Crystal; Space group; Theory; Remark; Magnetization M [Bohr magnetons per atom]; observed
Cs3O(CN); R3c; r2SCAN; -; 0.00; -
Mg2Ni3Be; R-3m; r2SCAN; -; 0.00; -
nisbite (nickel diantimonide); -; r2SCAN+rVV10; -; 0.00; -
berlinite-type boron orthophosphate; -; PBE; -; 0.00; -
NaRhGe; Pnma; r2SCAN; -; 0.00; -
Y2H3; F-43m; r2SCAN; -; 0.13; -
Gd3MgAu4; Im-3m; r2SCAN+rVV10; the magnetic order is undecided; 2.78; -
GaSiTe; R-3m; r2SCAN+D4; -; 0.00; -
Ir4BiAs3; Imm2; r2SCAN; -; 0.00; -
Zr3Ta2ReSi3; P4/nmm; PBE; -; 0.00; -
barium monoferrite; Pc; r2SCAN+U; -; 0.00; -
Ag2MgO4; I41/a; r2SCAN; -; 0.00; -
TlSr2RuO6; C2/m; r2SCAN; -; 0.00; -
K4Ni3O6; C2/m; r2SCAN; -; 0.15; -
Ce2O2(CN2); P-3m1; r2SCAN; -; 0.00; -
holmium lithium fluoride; Pmma; r2SCAN+rVV10; 4f moments left out; 0.00; LiHoF4 (scheelite, I41/a): saturation moment per atom = 1.16 μB (4.2 K)
HgAuTeCl; P21/m; r2SCAN+rVV10; -; 0.00; -
LaWMo3N5; P4mm; r2SCAN; -; 0.00; -
TlPb2SbO4; Pmm2; r2SCAN+rVV10; -; 0.00; -
PtI3Cl; P-1; r2SCAN+rVV10; -; 0.00; -
Fe(CN)2; P42/mnm; r2SCAN+rVV10; -; 0.00; -
BiCl3; Cmc21; r2SCAN+D4; -; 0.00; -
Na2Ba3C6S4; R-3m; r2SCAN+rVV10; -; 0.00; -
FeSc2CrN4; Fmmm; HSE06+D3; -; 0.00; -